Computed values

Q: What does r2SCAN with HSE06 band edges give for a native Ca interstitial (Ca$_{i}$) in B1 CaO (in the growth that favours it most) (remark: further charges may be stable)?
A: The formation energy (E$_F$ = E$_g$/2) is 4.21 eV.